Q: What does transition-state theory on PBEsol with r2SCAN+rVV10's prefactor give for one In adatom on Cl/Si(100)-(2×1) with Cl–Si–Si–Cl dimers (remark: the same calculation in r2SCAN+rVV10 missed its lab check on barriers)?
A: The single-path hopping rate in the second most favourable direction at 25 °C is 28000 s⁻¹, the single-path hopping rate in the second most favourable direction at 100 °C is 900000 s⁻¹, the single-path hopping rate in the second most favourable direction at 250 °C is 4.7e+07 s⁻¹ and the single-path hopping rate in the second most favourable direction at 400 °C is 4.2e+08 s⁻¹.

Task: estimate the HSE06 on r2SCAN geometries result for an O atom (bonded to 2 In and 1 Zn; 3.16 Å from the defect) at an O vacancy holding one H (charge -1; as H on metal; the missing O was bonded to 3 In and 1 Zn; nearest metals Zn at 2.1 Å, In at 2.3 Å, In at 2.5 Å, In at 2.5 Å and In at 2.8 Å) in amorphous InGaZnO4 of low density (5.53 g/cm³) (remark: such values missed their lab check; a learned potential made the glass; it may ionize in a larger cell; metals trap two of the electrons, and in HSE06 such forms are almost never as stable as charge +1).
Answer: electric quadrupole coupling constant C_Q of the O-17 nucleus 5.37 MHz

Q: What does HSEsol give for the complex formed by Ga replacing Mg and a vacancy on the Mg sublattice (GaMg–VMg) in MgO (magnesium oxide) in No. 225 (minimum-energy configuration at every charge state) (remark: not checked against measurements)?
A: The ΔV_rel (q = -1, E_F = E_V) is 0.3 Å^3, the V_rel (q = -1, E_F = CBM) is -9.8 Å^3, the minimum dE_f/dε over defect orientations for biaxial tensile strain in the (001) plane, q = -1, E_F at the VBM is -11 meV/%, the biaxial strain coefficient of the defect formation energy ((001) plane, tensile positive), highest value over all orientations, charge state -1, Fermi energy at the valence-band edge is 6 meV/%, the minimum ∂E_form/∂ε over orientations, uniaxial tension along [110] with lateral relaxation, charge state -1, Fermi level at E_v is -5 meV/% and the max. dE_f/dε over orientations (uniaxial stress ∥ [110], tensile ε > 0, q = -1, E_F = E_VBM) is 11 meV/%.

Q: What does LAK on r2SCAN geometries give for an O atom (bonded to 1 Ga and 2 Zn; 3.47 Å from the defect) at an O vacancy with one H 4.0 Å away (charge -1; as H on metal; the missing O was bonded to 2 Ga and 2 Zn; the metals nearest to the vacant site are Ga at 1.3 Å, Zn at 1.8 Å, Zn at 2.0 Å, Zn at 3.1 Å and Ga at 3.6 Å) in a-InGaZnO (In:Ga:Zn = 1:3:6) (remark: such values missed their lab check; a learned potential made the glass; metals trap two of the electrons, and in HSE06 such forms are almost never as stable as charge +1; includes a lasting rearrangement of the glass; the sign means little, as η is near 1)?
A: The electric quadrupole coupling constant C_Q of the O-17 nucleus is 3.52 MHz.

Task: estimate the rev-vdW-DF2 result for the band of the skeletal bend at CH bonded to two C (mixed with the C-C stretch of CH bonded to two C; bend of CH bonded to two C; the highest in wavenumber of 4 such; one mode per cell) at the reacting site after the step O-H* + SiPh(OMe)3 → O-SiPh(OMe)2* + MeOH on (0001)-oriented α-Al2O3 with a hydroxylated surface (15.3 bridging OH sites/nm²) (in-plane cell area of 1.4 nm²) (remark: not checked against measurements; the product may have lower forms).
Answer: integrated IR absorption intensity per cell, polarised along the surface normal 0.7 km/mol

Q: What does r²SCAN give for Rh solute in Os in No. 194 (remark: this method missed its lab check on differences between solutes)?
A: The equilibrium activation enthalpy of vacancy-assisted diffusion, with its most stable site as the zero of energy is 6.30 eV.

Task: estimate the rev-vdW-DF2 result for the dissociation of adsorbed Zn(C2H5)2F into adsorbed Zn(C2H5)2 and F on W(110) (remark: this method missed its lab check; an adsorbate has partly split; further bonds break past the saddle).
Answer: forward activation barrier from the adsorbed reactant 0.05 eV

Task: estimate the r²SCAN result for an O atom (bonded to 1 Ga and 3 Zn; 2.64 Å from the defect) at an O vacancy with one H 3.7 Å away (charge -1; as H on metal; the missing O was bonded to 1 In, 1 Ga and 2 Zn; the metals nearest to the vacant site are Zn at 1.6 Å, In at 2.0 Å, In at 2.2 Å, Zn at 2.3 Å and Ga at 3.0 Å) in a-InGaZnO (In:Ga:Zn = 4:2:3) (remark: such values missed their lab check; a learned potential made the glass; it may ionize in a larger cell; metals trap two of the electrons, and in HSE06 such forms are almost never as stable as charge +1).
Answer: electric quadrupole coupling constant C_Q of the O-17 nucleus 3.84 MHz and EFG asymmetry parameter η 0.36

Q: What does HSE give for the complex formed by Hf replacing Al and a vacancy on the N sublattice (HfAl–VN) in wurtzite AlN (charge -1, spin 1/2, about C1 symmetry, nucleus: Al with 4 N at 1.87 to 1.90 Å, 5.28 Å from the atom with the most spin) (remark: the isotropic part lacks core polarization)?
A: The ²⁷Al isotropic hyperfine coupling constant is 26.9 MHz and the ²⁷Al dipolar hyperfine coupling b (A_∥ = a_iso + 2b) is 1.93 MHz.

Q: What does harmonic transition-state theory on RPBE//rev-vdW-DF2 give for the decomposition of surface-bound Si2H6 to surface-bound SiH3SiH2 and H on Ru(10-15) with 5.9 coadsorbed Si atoms per nm² (in-plane cell area 1.35 nm²)?
A: The log10 of the probability of reaction per surface impingement from the gas at 300 °C is 0.0.

Task: estimate the TASK result for interstitial O near the interface of SiO2 on 4H-SiC(11-20) (1.0 Å into the amorphous SiO2 from interface 2, bonded to 2 Si at charge +2, bonded to 2 Si at charge -2) (remark: one site in one model; shallow levels aren't counted; includes a wider rearrangement of the stack; its rebonding leaves an atom further out short of a bond; the defect moves or rebonds away from this site; its depth differs with its charge).
Answer: trap charge state in equilibrium with E_F at E_v of 4H-SiC 2 e and stable charge state at the CBM of 4H-SiC -2 e

Q: What does LAK ΔSCF on r2SCAN geometries give for an In atom (neighbours O at 2.05, 2.08, 2.09, 2.13 and 2.61 Å; nearest metal Ga at 3.18 Å; 2.47 Å from the defect) at an O vacancy (charge +2; the missing O was bonded to 2 In, 1 Ga and 1 Zn; nearest metals In at 2.5 Å, Zn at 2.5 Å, In at 2.6 Å, Ga at 3.1 Å and Ga at 3.1 Å) in a-InGaZnO (In:Ga:Zn = 3:2:1) (remark: not checked against measurements; a learned potential made the glass; without the cell's charged background, about 0.2 eV higher per unit of positive charge)?
A: The E_B(In 3d) − ⟨E_B(In 3d, defect-free film)⟩ is 0.26 eV.